BaCuSi2 [R-3m] was studied in SCAN, where its theoretical Eg equals 0.0 eV.
Within r2SCAN meta-GGA, TiIn3 [I4/mmm] is found to have a ΔEf of -0.1 eV/atom.
TaNi6Zn [P-6m2] was studied in PET-OMat-S (machine-learned potential), where its G_Hill equals 74.59 GPa, its E_Hill equals 198.5 GPa, its elastic constant C11 equals 302.0 GPa, its elastic constant C12 equals 153.4 GPa, its elastic constant C13 equals 124.1 GPa and its elastic constant C33 equals 348.9 GPa.
Ga5NAs4 [I-4] was studied in r2SCAN meta-GGA, where its theoretical Eg^dir equals 0.789 eV.
Within r2SCAN meta-GGA, Fe6ZnGe [P4/mmm] (-0.8% equibiaxial strain in (001)) is found to have a lowest zone-centre optic mode frequency (negative when imaginary) of 151.6 cm⁻¹.
Within PET-OMAD-S (machine-learned potential), LiNbO3-type zinc metagermanate [R3c] (+2% [11-20] uniaxial strain) is found to have a strain energy of 3.519 meV per atom and a uniaxial stress (tension positive) of 5.844 GPa.
NbMoCN [P-6m2] was studied in PET-OMat-S (machine-learned potential), where its bulk modulus equals 305 GPa.
GaN (gallium nitride) [R3m] (+1.6% equibiaxial strain in (0001)) was studied in r2SCAN meta-GGA, where its strain perpendicular to the (0001) plane equals -0.699 %.
Within HSE06 hybrid DFT, HfLiZn [P-6m2] (remark: doubtful: it includes the strain energy of another functional's geometry) is found to have a ΔEf of 0.1 eV/atom.
Within PET-OMAD-S (machine-learned potential), NaRbBi2S4 [C2] is found to have a cell volume per atom of 28 Å3/atom.
Within PET-OMat-S (machine-learned potential), Ga3BP4 [R3m] (remark: without LO-TO splitting) is found to have a highest Γ-point phonon frequency of 709 cm⁻¹.
MgCd2SeTe2 [P3m1] was studied in DFT (PBEsol), where its electron effective mass m* equals 0.09 m_0.
GaAl2N3 [P3m1] was studied in PBEsol on HSE06 bands + spin-orbit coupling, where its electron mobility averaged over all directions at 300 K equals 514.4 cm² V⁻¹ s⁻¹, its ab-plane electron mobility μe at T = 300 K equals 506.4 cm² V⁻¹ s⁻¹, its electron mobility along the c axis at 300 K equals 530.3 cm² V⁻¹ s⁻¹, its μn (∥ stress, 300 K) equals 530.3 cm² V⁻¹ s⁻¹, its electron mobility μe at 300 K averaged over directions normal to the stress axis equals 506.4 cm² V⁻¹ s⁻¹ and its μh (300 K, directional average) equals 34.50 cm² V⁻¹ s⁻¹.
Within DFT (PBEsol), ordered Sn0.5Si0.5O2 [P2/c] (remark: without LO-TO splitting) is found to have a highest Γ-point phonon frequency of 826 cm⁻¹.
In6P3AsSb2 [P3m1] was studied in HISS, where its cell volume per atom equals 28 Å3/atom.
Within r2SCAN meta-GGA, Sn3HgPb2S6 [P-31m] (remark: doubtful: the cell and its end members may not have kept one structure) is found to have an energy relative to the composition-weighted average of SnHgS2 and SnPbS2 in their P-3m1 forms of 57.83 meV per atom.
RuRh2Al3 [P4/mmm] was studied in DFT-LDA, where its cell volume per atom equals 13 Å3/atom.
ordered Ti0.5Hf0.5Ga0.5Al0.5 [Pmmm] (in the unit cell of TiNbGaAl) was studied in HISS, where its density of states N(E) averaged over approximately EF ± 0.2 eV equals 0.409 states/eV per atom and its average electron speed at the Fermi level equals 6.110 10⁵ m/s.
Within DFT (PBEsol), MgZnGeO4 [Cmc2_1] is found to have a directional harmonic mean hole mass ⟨1/mh*⟩⁻¹ of 1.525 m_0 and an ω_max(Γ) of the simulation cell of 691.0 cm⁻¹.
WPtAl [P4/nmm] was studied in HSE06 hybrid DFT, where its theoretical Eg equals 0.0 eV.
Within r2SCAN meta-GGA, AlB2N3 [P-4m2] (+1% equibiaxial strain in (001)) is found to have a strain energy of 2.648 meV per atom and a mean in-plane stress σ∥ (positive = tensile) of 6.284 GPa.
Within PET-OMAD-S (machine-learned potential), ordered Ir2PdIn0.5Ga2.5 [I4/mmm] is found to have a G_Hill of 52.31 GPa, an E_Hill of 143.1 GPa, an ω_max(Γ) of the simulation cell of 213.5 cm⁻¹, an energy relative to the composition-weighted average of Ir2PdGa3 and Ir2PdIn3 in their P4/mmm forms of 23.84 meV per atom, a νH of 0.368 and a longitudinal wave velocity of the polycrystalline aggregate of 4.261 km s⁻¹.
Within MACE-MPA-0 (machine-learned potential), ScPbIO6 [P312] is found to have a cell volume per atom of 15 Å3/atom.
Within r2SCAN meta-GGA, ordered AlP0.625Sb0.375 [Pm] (+0.75% equibiaxial strain in (010)) is found to have a strain energy of 1.276 meV per atom and a mean in-plane stress σ∥ (positive = tensile) of 1.153 GPa.
AsS2 [P2_1] was studied in HSE06+D3(BJ), where its theoretical Eg equals 1.9 eV.
Ti2RhNi [P4/mmm] (on the lattice of Sc2RhNi) was studied in r2SCAN meta-GGA (remark: without LO-TO splitting), where its highest Γ-point phonon frequency equals 238 cm⁻¹.
Li2CaLa3Co3Cu3 [C2] was studied in HSE06 hybrid DFT (remark: doubtful: this method may have relaxed the cell to another structure than the given one), where its density of states N(E) averaged over approximately EF ± 0.4 eV equals 0.425 states/eV per atom.
Within DFT-LDA, ScAlCO [R-3m] (remark: doubtful: it includes the strain energy of another functional's geometry) is found to have a ΔEf of -1.9 eV/atom.
KNaLiAlH6 [F-43m] was studied in TASK, where its electron effective mass m* equals 0.51 m_0.
NbTa2VC2 [Pm] was studied in r2SCAN-L, where its density of states N(E) averaged over approximately EF ± 0.2 eV equals 0.339 states/eV per atom.
Within DFT-LDA, Mg5STe4 [Imm2] is found to have a ΔEf of -1.0 eV/atom.
Within DFT (PBEsol), CaPbTe2 [Cmmm] (remark: doubtful) is found to have an ε∞ (isotropic average) of 16.41 and a mean long-wavelength refractive index of 4.051.